Calculated properties

CsK2Ag3Sb2 (R-3m)
functional: r2SCAN+rVV10 shifted to the HSE06 gap
theoretical onset above band gap: 0.03 eV
onset of direct absorption at 10 per μm: 2.15 eV
direct absorption at 589 nm: 7.7 per μm
efficiency of an ideal solar cell 0.5 μm thick by direct absorption: 29.0 %

Ce6PuMg2 (C2/m)
functional: DFT-r2SCAN
states at the Fermi level per eV per atom of its element (Ce 5d): 0.50
states at the Fermi level per eV per atom of its element (Ce 4f): 1.10
states at the Fermi level per eV per atom of its element (Pu 6d): 0.27
states at the Fermi level per eV per atom of its element (Pu 5f): 0.59

Mg2CrTaN4 (P2/m)
functional: DFT-r2SCAN
shear modulus: 165 GPa
Young's modulus: 393 GPa
Poisson ratio: 0.19
density: 7.03 g/cm³
hydrostatic bulk modulus: 213 GPa
universal anisotropy index: 0.13

barium cerium(IV) phosphate (C2/c)
functional: DFT-r2SCAN
mean Bader charge (Ba): 1.73 e
mean Bader charge (Ce): 2.52 e
mean Bader charge (P): 3.87 e
mean Bader charge (O): -1.50 e

Re2SCl8 (C2/m)
functional: r2SCAN+rVV10
net magnetic moment: 0.00 μB per atom

ordered Mg0.5Cd0.5S (I-42d)
functional: DFT-r2SCAN
bulk modulus: 60 GPa

Nb12Zn3Al (Pmmm)
functional: DFT-r2SCAN
states at the Fermi level per eV per atom of its element (Nb 4d): 1.17
states at the Fermi level per eV per atom of its element (Zn 3d): 0.038
states at the Fermi level per eV per atom of its element (Al 3p): 0.28

Cu2ScCrO4 (P-3m1)
functional: r2SCAN+U
nearest neighbours (Cu–O): 1.83 Å
nearest neighbours (Cr–O): 2.03 Å
nearest neighbours (Sc–O): 2.08 Å